Simulation summary

Crystal	Space group	Functional	Calculated least direct gap by G0W0 with spin-orbit coupling [eV]	Calculated excess of the least direct gap over the band gap by G0W0 with spin-orbit coupling [eV]
AgGaTe₂	I4̄2d, tetragonal	G0W0@r2SCAN (with r2SCAN's spin-orbit coupling added)	1.19	0.00
AlSe	P6̄m2, hexagonal	G0W0@r2SCAN (with r2SCAN's spin-orbit coupling added)	3.46	0.97
Be₂GeSiN₄	I4̄, tetragonal	G0W0@r2SCAN (with r2SCAN's spin-orbit coupling added)	5.50	0.11
apatite-type Ca₅(AsO₄)₃F	-	G0W0@r2SCAN (with r2SCAN's spin-orbit coupling added)	7.52	0.05
Cd3TeSe2	P3m1	G0W0@r2SCAN (with r2SCAN's spin-orbit coupling added)	0.96	0.00
SrBi₂O(BO₃)₂	P6₃/m, hexagonal	G0W0@r2SCAN (with r2SCAN's spin-orbit coupling added)	3.97	0.00
GaAl₃N₄	Pm, monoclinic	G0W0@r2SCAN (with r2SCAN's spin-orbit coupling added)	5.56	0.00
SrWN₃	P1, triclinic	G0W0@r2SCAN (with r2SCAN's spin-orbit coupling added)	2.22	0.29
K₂GeAs₂	Ibam, orthorhombic	G0W0@r2SCAN (with r2SCAN's spin-orbit coupling added)	2.09	0.12
Bi2OTe2	P4/nmm	G0W0@r2SCAN (with r2SCAN's spin-orbit coupling added)	0.65	0.12
BiInSe	Pnma, orthorhombic	G0W0@r2SCAN (with r2SCAN's spin-orbit coupling added)	0.73	0.06
Bi₄MgTe₇	P3̄m1, trigonal	G0W0@r2SCAN (with r2SCAN's spin-orbit coupling added)	0.32	0.00
KAlTe2	I4/mcm	G0W0@r2SCAN (with r2SCAN's spin-orbit coupling added)	3.13	0.20
In3GaN4	Cm	G0W0@r2SCAN (with r2SCAN's spin-orbit coupling added)	0.82	0.00
ZrOTe	P4/nmm, tetragonal	G0W0@r2SCAN (with r2SCAN's spin-orbit coupling added)	1.59	0.24
Mg₂HgCdSe₄	I4̄, tetragonal	G0W0@r2SCAN (with r2SCAN's spin-orbit coupling added)	2.39	0.00
PbBi2Nb2O9	I4/mmm	G0W0@r2SCAN (with r2SCAN's spin-orbit coupling added)	3.70	1.20
TiPN₃	C2/c, monoclinic	G0W0@r2SCAN	1.98	0.34
Zn₂TeSe	R3m, rhombohedral	G0W0@r2SCAN (with r2SCAN's spin-orbit coupling added)	1.63	0.00
RbTlGeS3	C2/m	G0W0@r2SCAN (with r2SCAN's spin-orbit coupling added)	3.61	0.38
rutile SnO2	P42/mnm	G0W0@r2SCAN (with r2SCAN's spin-orbit coupling added)	3.32	0.00
Ag₂CdGeSe₃S	Cm, monoclinic	G0W0@r2SCAN (with r2SCAN's spin-orbit coupling added)	1.04	0.00
In₂TiO₅	Pnma, orthorhombic	G0W0@r2SCAN (with r2SCAN's spin-orbit coupling added)	3.83	0.02
α-Sr₂V₂O₇	P1̄, triclinic	G0W0@r2SCAN (with r2SCAN's spin-orbit coupling added)	6.04	0.04